Calculated properties

According to r²SCAN, an O atom (bonded to 3 Ga and 1 Zn; to 2 Ga without the defect; 3.39 Å from the defect) at an O vacancy holding one H (charge -1; as H on metal; the missing O was bonded to 1 In and 2 Ga; nearest metals Ga at 1.7 Å, Ga at 1.8 Å, In at 2.5 Å, Ga at 3.4 Å and Zn at 3.4 Å) in amorphous InGaZnO4 quenched at 270 K/ps (remark: not checked against measurements; a learned potential made the glass; metals trap two of the electrons, and in HSE06 such forms are almost never as stable as charge +1; includes a lasting rearrangement of the glass; without the cell's charged background, about 0.2 eV higher per unit of positive charge; with the core hole its sign may differ) has an O 1s BE shift (initial state only) vs. mean O BE of the defect-free film of 0.20 eV and a defect-induced initial-state shift in the O 1s binding energy of the same atom of 0.00 eV. According to r²SCAN, an O atom (bonded to 3 In and 1 Ga; 3.55 Å from the defect) at interstitial H (charge +1; as a hydroxyl; nearest metals Ga at 2.4 Å, In at 2.7 Å, Ga at 2.8 Å, Ga at 3.0 Å and In at 3.2 Å) in In-Ga-O in the amorphous phase (In:Ga at. ratio 2:1) (remark: not checked against measurements; a learned potential made the glass; without the cell's charged background, about 0.2 eV higher per unit of positive charge; with the core hole its sign may differ) has an O 1s BE shift (initial state only) vs. mean O BE of the defect-free film of 0.13 eV and a defect-induced initial-state shift in the O 1s binding energy of the same atom of 0.06 eV. At the r²SCAN level, an O atom (bonded to 3 In; to 3 In and 1 Ga without the defect; 3.00 Å from the defect) at an O vacancy (charge +2; the missing O was bonded to 2 In and 1 Ga; nearest metals Ga at 2.5 Å, In at 2.5 Å, In at 2.6 Å, Ga at 2.7 Å and In at 3.4 Å) in In-Ga-O in the amorphous phase (In:Ga at. ratio 1:1) (remark: not checked against measurements; a learned potential made the glass; without the cell's charged background, about 0.2 eV higher per unit of positive charge; with the core hole its sign may differ) shows an O 1s BE shift (initial state only) vs. mean O BE of the defect-free film of -0.22 eV and a defect-induced initial-state shift in the O 1s binding energy of the same atom of -0.27 eV. According to r²SCAN, an O atom (bonded to 3 In and 1 Zn; 2.55 Å from the defect) at interstitial H (charge -1; as H on metal; nearest metals Zn at 1.7 Å, In at 1.8 Å, Zn at 2.5 Å, In at 2.8 Å and Zn at 3.3 Å) in In-Zn-O in the amorphous phase (In:Zn at. ratio 1:1) (remark: not checked against measurements; a learned potential made the glass; usually not the lowest form at this charge; without the cell's charged background, about 0.2 eV higher per unit of positive charge; with the core hole its sign may differ) has an O 1s BE shift (initial state only) vs. mean O BE of the defect-free film of -0.65 eV and a defect-induced initial-state shift in the O 1s binding energy of the same atom of -0.14 eV. According to r²SCAN, an O atom (bonded to 1 In and 3 Zn; 3.44 Å from the defect) at interstitial H (charge -1; as H on metal; nearest metals Ga at 1.6 Å, Zn at 2.0 Å, Ga at 2.6 Å, Ga at 2.9 Å and Ga at 3.0 Å) in amorphous In-Ga-Zn-O (In:Ga:Zn = 1:3:2) (remark: not checked against measurements; a learned potential made the glass; usually not the lowest form at this charge; without the cell's charged background, about 0.2 eV higher per unit of positive charge; with the core hole its sign may differ) has an O 1s BE shift (initial state only) vs. mean O BE of the defect-free film of -0.55 eV and a defect-induced initial-state shift in the O 1s binding energy of the same atom of 0.17 eV. At the r²SCAN level, an O atom (bonded to 2 Ga and 1 Zn; 3.17 Å from the defect) at interstitial H (charge -1; as H on metal; nearest metals Zn at 1.6 Å, Ga at 1.8 Å, In at 3.1 Å, Ga at 3.2 Å and Ga at 3.2 Å) in amorphous In-Ga-Zn-O (In:Ga:Zn = 1:2:1) (remark: not checked against measurements; a learned potential made the glass; usually not the lowest form at this charge; without the cell's charged background, about 0.2 eV higher per unit of positive charge; with the core hole its sign may differ) shows an O 1s BE shift (initial state only) vs. mean O BE of the defect-free film of -0.16 eV and a defect-induced initial-state shift in the O 1s binding energy of the same atom of 0.06 eV.